When PuPtSrO₆ [P3̄1c] is calculated with r²SCAN, the net magnetic moment is 0.22 μB/atom. We ran r2SCAN+U on MnWO3Cl2 [Cmcm] and found that its hole mass (along a) is 0.93 m_e. We ran r²SCAN on Nb₇Zr [R3̄m] and found that its volume is 18.6 Å³/atom. We ran r2SCAN+rVV10 shifted to the HSE06 gap on SrLi₂Br₄ [C2/m] and found that its onset of direct absorption at 1 per μm is 5.89 eV, its theoretical onset above band gap is 0.09 eV, its onset of direct absorption at 10 per μm is 6.64 eV, its direct absorption at 589 nm is 0.00 per μm and its efficiency of an ideal solar cell 0.5 μm thick by direct absorption is 0.0 %.